## amorphous SiO2 surface with an OH density of 4.1 nm⁻², reaction Mo(cht)(CO)3 → Mo(cht)(CO)2* + CO (Mo(cht)(CO)3 = tricarbonyl(cycloheptatriene)molybdenum) at a full inhibitor layer of bis(dimethylamino)dimethylsilane (bound by SiMe2(NMe2)2 + H* → SiC4H12N* + C2H7N; 2.1 per nm²), simulation cell cross-section 1.45 nm²
r2SCAN+rVV10 results
remark: not checked against measurements; an unconfirmed saddle; one patch of a glass that a learned potential made; other bonds change too; the slab has a lower form
TS energy relative to separated reactants: 1.47 eV
activation energy from the adsorbed state: 2.31 eV
transition-state destabilization by the inhibitor (positive if raised), inhibited minus uninhibited surface at their respective best sites: 0.79 eV

## amorphous Al2O3 surface with an OH density of 7.2 nm⁻², reaction MoCl5 → MoCl4* + Cl* at a full inhibitor layer of pivalic acid (bound by tBuCOOH + OH* → C5H9O2* + H2O; 3.6 per nm²), simulation cell cross-section 1.11 nm²
r2SCAN+rVV10 results
remark: not checked against measurements; from a constrained structure, not a true saddle; one patch of a glass that a learned potential made; the slab has a lower form
TS energy relative to separated reactants: 3.07 eV
activation energy from the adsorbed state: 3.50 eV
transition-state destabilization by the inhibitor (positive if raised), inhibited minus uninhibited surface at their respective best sites: 4.83 eV

## clean TiN (100) facet, reaction [C6H6N]* + RuCp2 → C5H5* + [C6H6N]Ru(C5H5) (RuCp2 = bis(cyclopentadienyl)ruthenium) at a full inhibitor layer of aniline (bound by aniline → C6H6N* + ½ H2; 4.5 per nm²), less one molecule per cell,, simulation cell cross-section 1.78 nm²
rev-vdW-DF2//r2SCAN+rVV10 results
remark: not checked against measurements; from a constrained structure, not a true saddle
TS energy relative to separated reactants: 3.90 eV
activation energy from the adsorbed state: 5.04 eV

## Si2N2O in the amorphous state, reaction Si-N + HBr → Si-Br + H-N of one molecule with one Si-N bond, one bond picked for low TS energy, r = 1.73 Å, attacked Si coordination: 1 O + 3 N, leaving N coordination: 3 Si (93°, 156° to the bond)
r2SCAN+rVV10 results
remark: barely checked against measurements; a learned potential made the glass; probably about 0.2 eV too low, to judge by coupled cluster on molecules; the highest of 2 saddles; the attacked bond doesn't fully break; a higher saddle may lie on the way
E(TS) − E(free molecule) − E(empty glass): 1.11 eV
reaction barrier measured from the molecule's most stable state beside the bond: 0.49 eV

## amorphous Si3N4 with 4.3 NH2 and 4.3 NH per 100 Å² of surface, reaction [C5H7O2]* + Ru(EtCp)(dmpd) → dmpd* + [C5H7O2]Ru(EtCp) (Ru(EtCp)(dmpd) = (2,4-dimethylpentadienyl)(ethylcyclopentadienyl)ruthenium) at a full inhibitor layer of acetylacetone (enol) (bound by Hacac + NH2* → C5H7O2* + NH3; 3.4 per nm²), simulation cell cross-section 1.16 nm²
optB88-vdW//r2SCAN+rVV10 results
remark: not checked against measurements; a structure isn't fully relaxed; from a constrained structure, not a true saddle; its edge-sharing tetrahedra may be unusually reactive; one patch of a glass that a learned potential made; the slab has a lower form
TS energy relative to separated reactants: 7.17 eV
activation energy from the adsorbed state: 8.11 eV

## hydrogenated amorphous silicon carbonitride (SiCN:H) with 39% H (modelled as Si36N22C28H54), reaction Si-H + CH3OH → Si-OCH3 + H2 of one molecule with one Si-H bond, lowest found in a search over such bonds
r2SCAN on r2SCAN+rVV10 geometries results
remark: barely checked against measurements; the glass is a bond-switching model; probably about 0.2 eV too low, to judge by coupled cluster on molecules
E(TS) − E(free molecule) − E(empty glass): 1.23 eV

## amorphous HfO2 with 6.7 OH per nm², reaction O-H* + Hf(NMe2)4 → O-Hf(NMe2)3* + HNMe2 (Hf(NMe2)4 = tetrakis(dimethylamido)hafnium) at a full inhibitor layer of trimethoxy(phenyl)silane (bound by SiPh(OMe)3 + H* → SiC8H11O2* + CH4O; 2.5 per nm²), less one molecule per cell,, 1.19 nm² cell
rev-vdW-DF2//r2SCAN+rVV10 results
remark: not checked against measurements; a higher saddle may lie on the way; a surface atom is drawn up, over an unknown barrier; an unconfirmed saddle; one patch of a glass that a learned potential made; the reference layer relaxed to a lower form
TS energy relative to separated reactants: 0.13 eV
activation energy from the adsorbed state: 0.95 eV
transition-state destabilization by the inhibitor (positive if raised), inhibited minus uninhibited surface at their respective best sites: 1.80 eV

## pristine Ru(0001), reaction [C5H6O2]H* + Hf(OtBu)4 → [C5H6O2]Hf(OtBu)3* + tBuOH (Hf(OtBu)4 = tetrakis(tert-butoxo)hafnium) at a full inhibitor layer of acetylacetone (enol) (bound by Hacac → C5H7O2* + ½ H2; 2.5 per nm²), simulation cell cross-section 1.57 nm²
optB88-vdW//r2SCAN+rVV10 results
remark: not checked against measurements
TS energy relative to separated reactants: -0.47 eV
activation energy from the adsorbed state: 1.02 eV
reaction energy before product desorption, relative to the separated reactants: -1.01 eV
ΔE, separated reactants → separated products: 0.05 eV

## amorphous TiO2 surface with an OH density of 4.1 nm⁻², reaction O-H* + Ru(tmm)(CO)3 → O-Ru(CO)3(tmm·H)* (Ru(tmm)(CO)3 = tricarbonyl(trimethylenemethane)ruthenium) at a full inhibitor layer of trimethoxy(propyl)silane (bound by Si(nPr)(OMe)3 + H* → SiC5H13O2* + CH4O; 2.0 per nm²), less one molecule per cell,, simulation cell cross-section 1.46 nm²
HSE06-D3(BJ)//r2SCAN+rVV10 results
remark: not checked against measurements; one patch of a glass that a learned potential made
TS energy relative to separated reactants: 0.46 eV
activation energy from the adsorbed state: 1.38 eV
transition-state destabilization by the inhibitor (positive if raised), inhibited minus uninhibited surface at their respective best sites: 0.24 eV
reaction energy before product desorption, relative to the separated reactants: -0.74 eV

## hydroxylated m-ZrO2(-111) with 4.5 bridging OH/nm², reaction [C4H10O3P]H* + MoO2Cl2 → [C4H10O3P]MoO2Cl* + HCl at a full inhibitor layer of butylphosphonic acid (bound by BuPO3H2 + OH* → PC4H10O3* + H2O; 4.5 per nm²), simulation cell cross-section 1.33 nm²
HSE06-D3(BJ)//r2SCAN+rVV10 results
remark: not checked against measurements; an unconfirmed saddle; the reference layer relaxed to a lower form
TS energy relative to separated reactants: 0.26 eV
activation energy from the adsorbed state: 0.87 eV

## amorphous Si28B6P4O75 (BPSG, 3 B : 2 P : 14 Si), reaction Si-O + HF → Si-F + H-O of one molecule with one Si-O bond, breaking one 1.63 Å bond, chosen for its low saddle-point energy, between an attacked Si with 4 O ligands and a leaving O linking 2 Si at an angle of 126°
rev-vdW-DF2 on r2SCAN+rVV10 geometries results
remark: barely checked against measurements; the glass is a bond-switching model; probably about 0.2 eV too low, to judge by coupled cluster on molecules; the highest of 2 saddles
E(TS) − E(free molecule) − E(empty glass): 0.58 eV
reaction barrier measured from the molecule's most stable state beside the bond: 0.75 eV

## bare Mo(110), reaction Mo(CO)6 → Mo(CO)5* + CO* at a full inhibitor layer of 1-octanethiol (bound by OctSH → C8H17S* + ½ H2; 5.9 per nm²), less one molecule per cell,, 1.54 nm² cell
optB88-vdW//r2SCAN+rVV10 results
remark: not checked against measurements; the reference layer relaxed to a lower form; the top may be a constrained point on the way into the layer
TS energy relative to separated reactants: 3.59 eV
transition-state destabilization by the inhibitor (positive if raised), inhibited minus uninhibited surface at their respective best sites: 7.90 eV

## pristine Cu(111), reaction HfCp(NMe2)3 → Hf(C5H5)(NMe2)2* + NMe2* (HfCp(NMe2)3 = (cyclopentadienyl)tris(dimethylamido)hafnium) at a full inhibitor layer of HCOOH (bound by HCOOH → CHO2* + ½ H2; 6.7 per nm²), less one molecule per cell,, simulation cell cross-section 1.48 nm²
r2SCAN+rVV10 results
remark: not checked against measurements; the inhibitors move aside, over an unknown barrier
TS energy relative to separated reactants: -0.44 eV
activation energy from the adsorbed state: 0.52 eV
transition-state destabilization by the inhibitor (positive if raised), inhibited minus uninhibited surface at their respective best sites: 0.33 eV
reaction energy before product desorption, relative to the separated reactants: -1.59 eV

## Ga2O3 in the amorphous state, reaction Ga-O + H2O → Ga-OH + H-O of one molecule with one Ga-O bond, bond selected as typical, Ga–O distance 1.82 Å, first shell of 4 O for the attacked Ga and 3 Ga for the leaving O, Ga–O–Ga angles involving the bond 119°, 133°
PBE0-D3(BJ) on r2SCAN+rVV10 geometries results
remark: barely checked against measurements; a learned potential made the glass; other bonds change too; probably about 0.2 eV too low, to judge by coupled cluster on molecules; the search is unsure in glasses with a metal; the attacked bond doesn't fully break
E(TS) − E(free molecule) − E(empty glass): 1.25 eV
reaction barrier measured from the molecule's most stable state beside the bond: 1.98 eV

## organosilicate glass (SiCOH) with CH3/Si = 2/3 (Si27C18O45H54 model), reaction Si-CH3 + CH3OH → Si-OCH3 + CH4 of one molecule with one Si-CH3 bond, attack on Si bonded to 3 O and 1 C, cleaving one typical 1.85 Å bond to C that carries 3 H and 1 Si, at 111°, 111° and 111° to that bond
r2SCAN+rVV10 results
remark: barely checked against measurements; the glass is a bond-switching model; probably about 0.2 eV too low, to judge by coupled cluster on molecules
E(TS) − E(free molecule) − E(empty glass): 1.76 eV
reaction barrier measured from the molecule's most stable state beside the bond: 2.22 eV

## pristine W(110), reaction [C2H3O2]* + Mo(NMe2)4 → NMe2* + [C2H3O2]Mo(NMe2)3* (Mo(NMe2)4 = tetrakis(dimethylamido)molybdenum) at a full inhibitor layer of acetic acid (bound by AcOH → C2H3O2* + ½ H2; 7.4 per nm²), simulation cell cross-section 1.48 nm²
rev-vdW-DF2//r2SCAN+rVV10 results
remark: not checked against measurements; from a constrained structure, not a true saddle
TS energy relative to separated reactants: 8.04 eV
activation energy from the adsorbed state: 8.51 eV